DFT results

| crystal | system | theory | Bader partial charge on the reacting Co atom in the transition-state structure [e] | Bader partial charge on the reacting O atom in the transition-state structure [e] | Bader partial charge on the reacting C atom in the transition-state structure [e] | Bader partial charge on the reacting H atom in the transition-state structure [e] |
|---|---|---|---|---|---|---|
| native cobalt oxide, modelled as wurtzite CoO(0001) with 5.7 bridging OH/nm² | reaction Ru(tmm)(CO)3 → C7H5O3Ru* + H* (by C-H scission, and then H2O leaves to the gas, taking the surface's OH with it; Ru(tmm)(CO)3 = tricarbonyl(trimethylenemethane)ruthenium), surface cell area 1.40 nm² | r²SCAN+rVV10 | 1.23 | -1.23 | -0.54 | 0.47 |